## K2Ag2SnSe4 (P2/c)
hybrid DFT (HSE06) results
computed smallest direct gap: 1.79 eV
computed band gap with SOC: 1.74 eV
experimental value: K2Ag2SnSe4 (monoclinic): band gap 1.8 eV (single crystal)

## BaGa2As2 (P2/m)
hybrid DFT (HSE06) results
computed smallest direct gap: 0.51 eV
computed band gap with SOC: 0.50 eV

## GaLa6Si2 (Immm, #71)
r2SCAN+rVV10 results
shear modulus of elasticity: 23 GPa
E-modulus: 58 GPa

## Cu2CdSiTe2Se2 (Fmm2)
r2SCAN+rVV10, with faces that a learned potential relaxed and DFT didn't results
formation energy of a 5 nm nanoparticle from MLIP-relaxed slabs (no DFT relaxation): -0.210 eV atom⁻¹

## Ag4Pt7 (R-3m, #166)
DFT (r2SCAN) results
compression modulus: 201 GPa

## Mg4Hg11CrS16 (I-42m), (001) surface
r2SCAN+rVV10 results
surface energy: 0.50 J/m²

## Sc3InO (Pm-3m), (111) surface
DFT (r2SCAN) results
surface energy: 1.26 J/m²

## ordered ZnSe0.25S0.75 (P-43m, #215)
hybrid DFT (HSE06) results
computed Eg: 3.03 eV

## GaAu4Cu15 (P4/mmm, #123)
DFT (r2SCAN) results
computed Eg: 0.00 eV

## Ag4La3Si4 (Immm, #71)
DFT (r2SCAN) results
density: 6.74 g/cm³
formation energy with respect to competing phases: 41 meV per atom
atomisation energy per atom: 4.35 eV atom⁻¹
total DOS at the Fermi energy: 0.28 per eV per atom

## Nb40BC28 (C2), no spin
DFT (r2SCAN) results
density: 7.59 g/cm³
atomisation energy per atom: 7.53 eV atom⁻¹
total DOS at the Fermi energy: 0.376 per eV per atom

## IrNiSr (Imma, #74)
r2SCAN+rVV10 results
compression modulus: 125 GPa